DFT results

With GGA-PBEsol, we obtain for O at the N position complexed with the B vacancy in h-BN [P6_3/mmc] (at the measured lattice, charge -2, C2 symmetry, atom: the defect's O, with 2 B as neighbours) a highest local vibrational mode (LVM) frequency with only this atom allowed to move of 957 cm⁻¹.